When H at one N site 2.4 Å deep in the N-terminated ε-TaN(10-11) slab is calculated with RPBE on rescaled rev-vdW-DF2 geometries (remark: the same calculation in rev-vdW-DF2 missed its lab check on pure metals; metastable, as the impurity lies lower away from the site), the substitution energy (H taken from gaseous ½ H2, N returned to gaseous NH3 minus 3/2 H2) is 2.00 eV and the segregation energy relative to the equivalent site 4.8 Å below the surface (negative if this site is favored) is -0.45 eV.
We ran one-shot HSE06 on r²SCAN+rVV10 orbitals and geometries on a free-standing (-111) slab of monoclinic (P21/c) ZrO2 with 6 cation layers (both faces carrying 2 H2O each, Y-doped (2 Y for Zr, 1 V_O) per 44 Å² cell, dopants in the middle of the film) (remark: not checked against measurements; sensitive to the arrangement of H; the k-mesh can miss a band edge) and found that its depth of the valence band maximum below the higher of the two surface vacuum levels is 7.40 eV, its E_vac − E_VBM at the surface with the lower E_vac is 6.96 eV, its electron affinity χ on the side with the higher vacuum level is 2.35 eV, its lower-vacuum-level-side electron affinity is 1.91 eV and its computed band gap (counting any surface states) is 5.05 eV.
When interstitial Cl in amorphous In-Ga-Zn oxide (In:Ga:Zn = 5:1:3) (at a site where it rests at charge -1 as a chloride ion, with Cl bonded to In at 2.75 Å, In at 2.77 Å, In at 2.81 Å, Fermi level at the conduction band minimum, against ½Cl2) is calculated with r2SCAN (remark: a learned potential made the glass; not checked against measurements; one site in one model; includes a lasting rearrangement of the glass), the formation energy of the defect in the -1 charge state is -1.35 eV.
We ran harmonic transition-state theory on RPBE//rev-vdW-DF2 on the elementary step SiH3Cl* → SiH3* + Cl* on the Si termination of Mo3Si(110) at 17.0 nm⁻² O precoverage (slab area 1.35 × 10⁻¹⁴ cm² per cell) (remark: the surface itself rearranges; the layer rearranges into a lower form than its reference; it may split as it lands; the layer has a lower arrangement that the search missed; the barrier may be too high, as the path starts above the reactants' lowest state; counts from the reactant's rearranged layer; the top may be too high, as its layer is in a higher form than the reactant's; the search may have missed a lower arrangement of the layer; may include a further rebuilding of the surface; the reactant is unbound in this method, so this means little) and found that its log10 of the forward rate constant in s⁻¹ at 200 °C is -24.7, its log10 of the forward rate constant in s⁻¹ at 300 °C is -18.4 and its log10 of the forward rate constant in s⁻¹ at 400 °C is -14.0.